Simulation summary

Calculations on a Ga-on-Au substitution (Ga_Au) (next to 2 Au and 10 Cu) in Au3Cu13 in Amm2 (1 in 6) with DFT-r2SCAN yield a density of electronic states g(E) within roughly 0.4 eV on either side of the Fermi level of 0.278 states/eV per atom.

With HSE06+D3(BJ), we obtain for TiMo3S2Se6 in Cm a density of electronic states g(E) within roughly 0.4 eV on either side of the Fermi level of 0.171 states/eV per atom.

With SOGGA, we obtain for neutral antisite P on the Ru sublattice (P_Ru) in CoRuP2 in P2_1/m (32-atom cell) a density of electronic states g(E) within roughly 0.4 eV on either side of the Fermi level of 0.495 states/eV per atom.

With DFT-PBEsol, we obtain for Mn3FePt2Al6 in I4mm a density of electronic states g(E) within roughly 0.4 eV on either side of the Fermi level of 0.683 states/eV per atom, a spin polarization near the Fermi level of -52.40 %, a largest local spin magnetic moment μ_spin of 1.680 Bohr magnetons and a mixing enthalpy with respect to P4/mmm Fe2PtAl3 and P4/mmm Mn2PtAl3 of 3.725 meV per atom.

With DFT-PBEsol, we obtain for Pb substituting for Ir in Cr3Ir in Pm-3n (1 in 8) a density of electronic states g(E) within roughly 0.4 eV on either side of the Fermi level of 1.281 states/eV per atom.

Calculations on HfZrTi2N4 in P4/mmm with optB88-vdW yield a density of electronic states g(E) within roughly 0.4 eV on either side of the Fermi level of 0.453 states/eV per atom.

Calculations on a Cd-on-Al substitution (Cd_Al) (7-fold site) in SrZn2Al5 in Immm (1 in 20) with r²SCAN+D4+SOC yield a density of electronic states g(E) within roughly 0.4 eV on either side of the Fermi level of 0.250 states/eV per atom.

Calculations on a Nb-on-W substitution (Nb_W) in WSi4C5 in R3m (1 in 4) with HSEsol yield a density of electronic states g(E) within roughly 0.4 eV on either side of the Fermi level of 0.147 states/eV per atom.

With DFT-HSE06, we obtain for a Ga-on-Mo substitution (Ga_Mo) (site 2 of 2) in Mo3VSe8 in P-6m2 (1 in 9) (remark: doubtful: the run may have ended in a false, metastable or unconverged electronic or spin state) a density of electronic states g(E) within roughly 0.4 eV on either side of the Fermi level of 0.179 states/eV per atom, a spin polarization near the Fermi level of 6.49 % and a M_tot per cell of 3.002 Bohr magnetons.

With DFT-r2SCAN, we obtain for Ba2Zn2Al in C2/m a density of electronic states g(E) within roughly 0.4 eV on either side of the Fermi level of 0.742 states/eV per atom.

With DFT-r2SCAN, we obtain for a Ga-on-Co substitution (Ga_Co) in Ca2CoC2N2 in Ibam (1 in 4) a density of electronic states g(E) within roughly 0.4 eV on either side of the Fermi level of 0.220 states/eV per atom.

Calculations on Ni2CuTeS5 in Cm with SG4 yield a density of electronic states g(E) within roughly 0.4 eV on either side of the Fermi level of 0.561 states/eV per atom.